Calculations on tetragonal CaAgYZn (space group P4mm) with LDA (VWN) yield a mean Fermi velocity of 3.786 10⁵ m/s.
With DFT (r2SCAN), we obtain for NiAs-type TiSe (space group P63/mmc) (+2% biaxial strain in the (11-20) plane, other dimensions held) (remark: doubtful) a mean Fermi velocity of 2.334 10⁵ m/s.
Calculations on NiPtCuAl (space group Pmmm) with AM05 (remark: doubtful) yield a mean Fermi velocity of 4.336 10⁵ m/s.
Calculations on cubic CaCd$_{2}$In (space group Fm$\bar{3}$m) (fixed CaAg$_{2}$In cell) with DFT-LDA (remark: doubtful) yield a mean Fermi velocity of 10.79 10⁵ m/s.
With DFT (r2SCAN), we obtain for WTa (space group Fd-3m) (remark: doubtful) a mean Fermi velocity of 6.720 10⁵ m/s.
With DFT (PBEsol), we obtain for orthorhombic CaYGaSi (space group Amm2) (remark: doubtful) a mean Fermi velocity of 2.781 10⁵ m/s.
Calculations on orthorhombic TaPd$_{2}$ (space group Immm) (under biaxial strain of +3.6% in the (001) plane, other dimensions fixed) with DFT-LDA yield a mean Fermi velocity of 5.021 10⁵ m/s, an energy relative to the unstrained cell of 61.58 meV/atom and a mean in-plane stress, positive in tension of 16.90 GPa.
Calculations on monoclinic In$_{2}$CuAg (space group Pm) with DFT-LDA (remark: doubtful) yield a mean Fermi velocity of 10.30 10⁵ m/s.
Calculations on β-ZrSi with AM05 (remark: doubtful) yield a mean Fermi velocity of 4.934 10⁵ m/s.
Calculations on cubic Pd$_{3}$Ag (space group Pm$\bar{3}$m) (-1.5% biaxial strain parallel to (001)) with MN12-SX (remark: doubtful) yield a mean Fermi velocity of 6.434 10⁵ m/s.
With DFT (PBEsol), we obtain for tetragonal WRuNi$_{2}$ (space group I4/mmm) (remark: doubtful) a mean Fermi velocity of 2.475 10⁵ m/s.
Calculations on L21 MnRh$_{2}$Ti (fixed MnRh$_{2}$Ga cell) with optB86b-vdW (remark: doubtful) yield a mean Fermi velocity of 3.691 10⁵ m/s.